Computed values

crystal & symmetry & case & functional & result \\
\hline
ScCu3Se3 & R-3 & biaxially strained by +3% in the (0001) plane, cell otherwise fixed & r2SCAN & energy relative to the unstrained cell 15.10 meV/atom; mean in-plane stress, positive in tension 4.191 GPa \\
HfVO4 & I-4m2 & under biaxial strain of -1% in the (001) plane & PET-OMat-S (machine-learned potential) & energy relative to the unstrained cell 2.165 meV/atom; mean in-plane stress, positive in tension -2.949 GPa \\
BaSrNb2O6 & Fm-3m & biaxially strained by -2.25% in the (001) plane, cell otherwise fixed & MACE-MPA-0 (machine-learned potential) & energy relative to the unstrained cell 19.16 meV/atom; mean in-plane stress, positive in tension -10.58 GPa \\
HgZn3S3Te & Cm & +1.5% uniaxial strain along [001], other dimensions held & MACE-MPA-0 (machine-learned potential) & energy relative to the unstrained cell 1.092 meV/atom; uniaxial stress, positive in tension 0.957 GPa \\
YAgO2 & P63/mmc & under biaxial strain of +1.2% in the (0001) plane & PET-OMAD-S+D3(BJ) (machine-learned potential) & energy relative to the unstrained cell 2.776 meV/atom; mean in-plane stress, positive in tension 2.284 GPa \\
CrCoAs & P4/nmm & under biaxial strain of +1.5% in the (001) plane & PET-OMat-S (machine-learned potential) & energy relative to the unstrained cell 1.857 meV/atom; mean in-plane stress, positive in tension 1.512 GPa \\
PbS2 & I4/mcm & -0.5% biaxial strain in the (100) plane & PBE & energy relative to the unstrained cell 0.213 meV/atom; mean in-plane stress, positive in tension -0.279 GPa \\
monoclinic Nb6C5 & - & uniaxial strain ∥ [100]: +1.2% & PET-OMat-S (machine-learned potential) & energy relative to the unstrained cell 1.819 meV/atom; uniaxial stress, positive in tension 3.916 GPa \\